Simulation summary

The vacancy–Ga complex (v_O–Ga_Zr) in m-ZrO2 (charge +1, on the O site with 3 Zr at 2.05 to 2.16 Å) was studied in r2SCAN (remark: such values missed their lab check), where its O 1s initial-state CLS (binding-energy scale, perfect-crystal reference) of one atom at a distance of 4.1 Å from the defect centre equals 0.55 eV and its O 1s initial-state CLS (binding-energy scale, perfect-crystal reference) of one atom at a distance of 4.9 Å from the defect centre equals 0.46 eV.
Interstitial Rh in alpha-Al2O3 in R-3c (charge -1) was studied in r2SCAN (remark: such values missed their lab check), where its O 1s initial-state CLS (binding-energy scale, perfect-crystal reference) of one atom at a distance of 1.0 Å from the defect centre equals -1.12 eV, its O 1s initial-state CLS (binding-energy scale, perfect-crystal reference) of one atom at a distance of 2.7 Å from the defect centre equals -0.30 eV, its O 1s BE(defective) − BE(pristine), initial state only, single atom, 4th highest value of 4 kinds of site at 2.8 Å from the defect centre equals -0.73 eV, its O 1s BE shift vs. the defect-free crystal in the initial-state approximation (single atom 2.8 Å from the defect centre, 3rd highest in value of 4 environments at this distance) equals -0.54 eV, its initial-state ΔE_B(O 1s) w.r.t. perfect crystal (one atom at r = 2.8 Å from defect center, 2nd highest value of 4 site types at this r) equals -0.29 eV and its initial-state O 1s BE shift vs. pristine bulk (one atom at 2.8 Å from the defect center, highest-valued of 4 distinct environments there) equals -0.13 eV.
The O–Sn complex (O_i–Sn_In) in bixbyite In2O3 (charge +1, on the In site with 6 O at 2.13 to 2.23 Å) was studied in r2SCAN (remark: such values missed their lab check), where its O 1s initial-state CLS (binding-energy scale, perfect-crystal reference) of one atom at a distance of 3.0 Å from the defect centre equals 0.91 eV, its O 1s initial-state CLS (binding-energy scale, perfect-crystal reference) of one atom at a distance of 3.4 Å from the defect centre equals 0.19 eV, its initial-state ΔE_B(O 1s), defective minus perfect crystal, for a single atom 3.7 Å from the defect centre (lower signed value of 2 site types there) equals 0.20 eV and its O 1s BE shift vs. defect-free bulk in the initial-state approximation (single atom 3.7 Å from the defect centre, higher-valued of 2 environments at this distance) equals 0.30 eV.
Within r2SCAN, the C–Al complex (C_O–Al_Hf) in HfZrO4 in Pc (polar orthorhombic phase, Hf and Zr in alternate (001) planes, charge +3, on the O site with 2 Hf at 2.04 to 2.13 Å and 1 Zr at 2.17 Å) (remark: such values missed their lab check) is found to have an O 1s initial-state CLS (binding-energy scale, perfect-crystal reference) of one atom at a distance of 1.9 Å from the defect centre of 2.76 eV, an O 1s initial-state CLS (binding-energy scale, perfect-crystal reference) of one atom at a distance of 2.0 Å from the defect centre of 2.23 eV, an O 1s initial-state CLS (binding-energy scale, perfect-crystal reference) of one atom at a distance of 2.3 Å from the defect centre of 0.38 eV, an O 1s initial-state CLS (binding-energy scale, perfect-crystal reference) of one atom at a distance of 2.4 Å from the defect centre of 0.23 eV, an O 1s initial-state CLS (binding-energy scale, perfect-crystal reference) of one atom at a distance of 2.5 Å from the defect centre of 0.33 eV and an O 1s initial-state CLS (binding-energy scale, perfect-crystal reference) of one atom at a distance of 2.6 Å from the defect centre of 0.50 eV.
Within r2SCAN, a Ta substitutional on Hf (Ta_Hf) in monoclinic HfO2 in P2_1/c (charge +1) (remark: such values missed their lab check) is found to have an O 1s initial-state CLS (binding-energy scale, perfect-crystal reference) of one atom at a distance of 1.9 Å from the defect centre of 0.80 eV, an O 1s initial-state CLS (binding-energy scale, perfect-crystal reference) of one atom at a distance of 2.0 Å from the defect centre of 0.63 eV, an O 1s binding-energy shift from the defect-free crystal in the initial-state approximation (average of 3 atoms 2.1 Å from the defect center) of 0.52 eV, an initial-state ΔE_B(O 1s), defective minus perfect crystal, for a single atom 2.2 Å from the defect centre (lower signed value of 2 site types there) of 0.30 eV, an O 1s BE shift vs. defect-free bulk in the initial-state approximation (single atom 2.2 Å from the defect centre, higher-valued of 2 environments at this distance) of 0.44 eV and an O 1s initial-state CLS (binding-energy scale, perfect-crystal reference) of one atom at a distance of 3.6 Å from the defect centre of 0.18 eV.
Within r2SCAN, the vacancy–Sn complex (v_O–Sn_Si) in α-quartz SiO2 (charge 0) (remark: such values missed their lab check) is found to have an O 1s BE shift vs. the defect-free crystal in the initial-state approximation (single atom 2.3 Å from the defect centre, 3rd highest in value of 3 environments at this distance) of -0.78 eV, an initial-state ΔE_B(O 1s) w.r.t. perfect crystal (one atom at r = 2.3 Å from defect center, 2nd highest value of 3 site types at this r) of -0.59 eV, an initial-state O 1s BE shift vs. pristine bulk (one atom at 2.3 Å from the defect center, highest-valued of 3 distinct environments there) of -0.51 eV, an O 1s initial-state CLS (binding-energy scale, perfect-crystal reference) of one atom at a distance of 2.9 Å from the defect centre of 0.44 eV, an O 1s binding-energy shift from the defect-free crystal in the initial-state approximation (average of 2 atoms 3.0 Å from the defect center) of 0.54 eV and an O 1s initial-state CLS (binding-energy scale, perfect-crystal reference) of one atom at a distance of 3.3 Å from the defect centre of 0.22 eV.
F on O's site next to a vacancy of O in β-Ga2O3 in C2/m (charge +1, on the O site with 3 Ga at 1.84 to 1.94 Å) was studied in r2SCAN (remark: such values missed their lab check), where its O 1s initial-state CLS (binding-energy scale, perfect-crystal reference) of one atom at a distance of 2.4 Å from the defect centre equals 0.36 eV, its O 1s initial-state CLS (binding-energy scale, perfect-crystal reference) of one atom at a distance of 2.5 Å from the defect centre equals 0.51 eV, its O 1s initial-state CLS (binding-energy scale, perfect-crystal reference) of one atom at a distance of 3.0 Å from the defect centre equals 0.56 eV, its O 1s initial-state CLS (binding-energy scale, perfect-crystal reference) of one atom at a distance of 3.3 Å from the defect centre equals 0.44 eV, its O 1s BE(defective) − BE(pristine), initial state only, single atom, 4th highest value of 4 kinds of site at 3.7 Å from the defect centre equals 0.37 eV and its O 1s BE shift vs. the defect-free crystal in the initial-state approximation (single atom 3.7 Å from the defect centre, 3rd highest in value of 4 environments at this distance) equals 0.44 eV.
Within r2SCAN, the vacancy–Ga complex (v_O–Ga_Ge) in rutile GeO2 in P4_2/mnm (charge +1) (remark: such values missed their lab check) is found to have an O 1s initial-state CLS (binding-energy scale, perfect-crystal reference) of one atom at a distance of 4.7 Å from the defect centre of 0.81 eV.